DFT results

InAlTe₃ (0 1 0) (space group #14), slab thickness = 12.2 Å by DFT (PBEsol) → valence band maximum below the vacuum level 5.42 eV
Zr3MoRu2Si3 (space group Cm), Nb substituting for Zr (site 1 of 2), 1 in 9 by PET-MAD-S 1.6 (machine-learned potential) → substitution energy 0.73 eV
yttrium orthoaluminate (YAlO₃), (010)-oriented film, approximately 11 Å thick, indexed in the ordered unit cell, with Se on the outermost O sites by HISS → CBM depth below vacuum 4.03 eV
Mg₅HfAu₆ (1 0 0) (space group #12), slab thickness = 7.0 Å by SG4 (remark: doubtful: it includes the strain energy of another functional's geometry) → E_surf 1.00 J/m2
MoW₃Cr₉ (space group #160) by r2SCAN+rVV10 → DOS near E_F (about ±0.4 eV) 1.043 states/eV per atom, formation energy referenced to the R3̄m phases of W₄Cr₉ and Mo₄Cr₉ -1.497 meV/atom
SnHfSi₂O₇ (space group #5), Ge_Si defect, dopant: Ge, 25% by HSE06 hybrid DFT → average of the 4 shortest interatomic distances from the doping site 1.744 Å
Fe₁₂Co₃Ni (space group #221) by r2SCAN meta-GGA → E_f -0.11 eV per atom
FrAg₃S₂ (space group #164) by HSE06+BSE → E_b (lowest direct exciton) 0.553 eV, energy of the first bright exciton 2.744 eV, strong-absorption edge at α = 10 × 10⁴ cm⁻¹ 2.603 eV, power reflection coefficient at 589 nm 18.00 %, refractive index at 589 nm 2.473
D022 niobium trialuminide, Ge_Al defect (site 2 of 2), 1/27 substitution by r2SCAN meta-GGA → lattice parameter a 3.832 Å, lattice constant c 8.550 Å, average of the 12 shortest interatomic distances from the doping site 2.830 Å, per-atom volume change ΔV/V_0 -0.148 %
V2Cl3Br3 (space group P-62m), Mn substituting for V, 1 in 6 by rev-vdW-DF2 → substitution energy 1.29 eV
CaAu₅ (space group #191) by OFR2 (remark: doubtful) → DOS near E_F (about ±0.4 eV) 0.370 states/eV per atom
CrCoP (0 1 0) (space group #62), slab thickness = 5.2 Å by DFT (PBEsol) → DOS near E_F (about ±0.2 eV) 0.889 states/eV per atom, spin polarisation in the vicinity of the Fermi level 25.69 %, maximum site-projected spin moment 2.487 Bohr magnetons
LaSc₅Zn₄ (1 1 0) (space group #123), slab thickness = 9.4 Å by r2SCAN meta-GGA → E_surf 1.26 J/m2
ordered PbS₀.₅Se₀.₂₅Te₀.₂₅ (space group #5) by r2SCAN meta-GGA → computed largest gap near E_F 0.724 eV, computed energy of the lowest unoccupied state relative to the highest occupied state 0.724 eV
ordered Cd₀.₈Hg₀.₂S₀.₂Te₀.₈ (space group #160) by Stillinger-Weber (force field) → lowest ω_opt(Γ) (< 0 if imaginary) 29.07 cm⁻¹
Ge2Si (space group P2/m) by r2SCAN meta-GGA → computed band-gap energy 0.70 eV
ZrMn₂P₂ (1 0 0) (space group #139), slab thickness = 7.6 Å by DFT-LDA (remark: doubtful: it includes the strain energy of another functional's geometry) → E_surf 2.88 J/m2
Nb₂Ru₃Al (1 1 0) (space group #123), slab thickness = 8.8 Å by MS0 (remark: doubtful) → DOS near E_F (about ±0.2 eV) 0.494 states/eV per atom
Ga₃Al₄As₇ (space group #146), V_As⁰ defect (site 2 of 3), 28 atoms per supercell by HSE06 hybrid DFT → computed largest gap near E_F 1.280 eV, computed energy of the lowest unoccupied state relative to the highest occupied state 0.000 eV
Cu₂MoSe₄ (space group #121) by r2SCAN+rVV10 → E_f -0.39 eV per atom
NbVO₅ (0 1 0) (space group #11), slab thickness = 5.5 Å by PBEsol+U (remark: doubtful: it includes the strain energy of another functional's geometry) → E_surf 0.66 J/m2
MgV₂O₄ (space group #141) by r2SCAN+rVV10 (remark: doubtful: the run may have ended in a false, metastable or unconverged electronic or spin state) → DOS near E_F (about ±0.4 eV) 0.447 states/eV per atom
Au₂Ag₈In (0 0 1) (space group #12), slab thickness = 12.5 Å by DFT (PBEsol) → DOS near E_F (about ±0.2 eV) 0.279 states/eV per atom
chalcopyrite silver aluminum telluride, Hg_Ag defect, 1/8 substitution by HSE06 hybrid DFT → computed energy of the lowest unoccupied state relative to the highest occupied state 0.000 eV